DFT results

With transition-state theory on HSE06-D3(BJ)//r2SCAN+rVV10, we obtain for the reaction O-H* + GaCl3 → O-GaCl2* + HCl on amorphous HfO2 with 6.7 OH per nm² (1.19 nm² cell, gas at 10 Pa) (remark: r2SCAN+rVV10 missed its lab check on sticking probabilities; a lower path may exist; an upper limit; includes a surface proton's move; one patch of a glass that a learned potential made; the products lie above the transition state; the saddle covers only an earlier part of the step; with estimated vibrations) an activation energy for reaction out of the adsorbed state from the Arrhenius equation at 250 °C of 1.20 eV and a log10 of the first-order rate constant for reaction of the adsorbed species, in s⁻¹, at 250 °C of 0.7.
Calculations on the reaction O-H* + Co(iPr-amd)2 → O-Co(iPr-amd)* + HiPr-amd (Co(iPr-amd)2 = bis(N,N'-diisopropylacetamidinato)cobalt) at a full inhibitor layer of (dimethylamino)trimethylsilane (bound by SiMe3(NMe2) + H* → SiC3H9* + C2H7N; 0.7 per nm²) on SiOCH, modeled as methylated amorphous SiO2 with 2.8 Si-CH3 and 1.4 OH per nm² (1.45 nm² cell, gas at 10 Pa) with transition-state theory on r2SCAN+rVV10 (remark: not checked against measurements; from a constrained structure, not a true saddle; one patch of a glass that a learned potential made; the slab may have a lower form; with estimated vibrations) yield an activation energy for reaction out of the adsorbed state from the Arrhenius equation at 250 °C of 0.33 eV, a log10 of the prefactor of the reaction from the adsorbed state in s⁻¹ at 250 °C of 11.5, a log10 of the first-order rate constant for reaction of the adsorbed species, in s⁻¹, at 250 °C of 8.3 and a log10 of the reactive sticking probability at 250 °C of -6.1.
Calculations on the reaction [CHO2]* + Ru(tmm)(CO)3 → [CHO2]Ru(tmm)(CO)2* + CO (Ru(tmm)(CO)3 = tricarbonyl(trimethylenemethane)ruthenium) at a full inhibitor layer of HCOOH (bound by HCOOH → CHO2* + ½ H2; 6.7 per nm²), less one molecule per cell, on bare Cu(111) (1.48 nm² cell, gas at 10 Pa) with transition-state theory on r2SCAN+rVV10 (remark: not checked against measurements; with estimated vibrations) yield an activation energy for reaction out of the adsorbed state from the Arrhenius equation at 250 °C of 1.51 eV, a log10 of the prefactor of the reaction from the adsorbed state in s⁻¹ at 250 °C of 12.6, a log10 of the first-order rate constant for reaction of the adsorbed species, in s⁻¹, at 250 °C of -2.0, a lg(k_rev/s⁻¹), T = 250 °C of 4.5, an activation energy from the local Arrhenius slope for gaseous product desorption at 250 °C of 1.04 eV and a lg(A/s⁻¹), desorption of the gaseous product, T = 250 °C of 14.5.
With transition-state theory on optB88-vdW//r2SCAN+rVV10, we obtain for the reaction MoF6 → MoF5* + F* at a full inhibitor layer of butanethiol (bound by BuSH → C4H9S* + ½ H2; 6.1 per nm²) on bare W(110) (1.48 nm² cell, gas at 10 Pa) (remark: not checked against measurements; each molecule is taken to wait as the bound ion; from a constrained structure, not a true saddle; other bonds change too; the adsorbed precursor is ionized, so this holds only at about one per cell; the inhibitors move aside, over an unknown barrier; the top may be a constrained point on the way into the layer; with estimated vibrations) an activation energy for reaction out of the adsorbed state from the Arrhenius equation at 400 °C of 2.21 eV and a log10 of the first-order rate constant for reaction of the adsorbed species, in s⁻¹, at 400 °C of -4.4.
With transition-state theory on r2SCAN+rVV10, we obtain for the reaction Ru(tmm)(CO)3 → Ru(tmm)(CO)2* + CO* (Ru(tmm)(CO)3 = tricarbonyl(trimethylenemethane)ruthenium) at a full inhibitor layer of benzoic acid (bound by PhCOOH → C7H5O2* + ½ H2; 1.9 per nm²), less one molecule per cell, on clean (0001) surface of ruthenium (1.57 nm² cell, gas at 10 Pa) (remark: not checked against measurements; from a constrained structure, not a true saddle; with estimated vibrations) an activation energy for reaction out of the adsorbed state from the Arrhenius equation at 250 °C of 0.25 eV, a log10 of the prefactor of the reaction from the adsorbed state in s⁻¹ at 250 °C of 13.1, a log10 of the first-order rate constant for reaction of the adsorbed species, in s⁻¹, at 250 °C of 10.7, a lg(k_rev/s⁻¹), T = 250 °C of 9.7 and a lg(rf / s⁻¹) per site, reverse reaction excluded, T = 250 °C of 4.2.
With transition-state theory on rev-vdW-DF2//r2SCAN+rVV10, we obtain for the reaction MoCl5 → MoCl4* + Cl* at a full inhibitor layer of ethanethiol (bound by EtSH → C2H5S* + ½ H2; 5.0 per nm²), less one molecule per cell, on pristine TiN(100) (1.78 nm² cell, gas at 10 Pa) (remark: not checked against measurements; from a constrained structure, not a true saddle; with estimated vibrations) an activation energy for reaction out of the adsorbed state from the Arrhenius equation at 400 °C of 0.84 eV, a log10 of the first-order rate constant for reaction of the adsorbed species, in s⁻¹, at 400 °C of 6.9, a lg(k_rev/s⁻¹), T = 400 °C of 9.2 and a lg(rf / s⁻¹) per site, reverse reaction excluded, T = 400 °C of 4.1.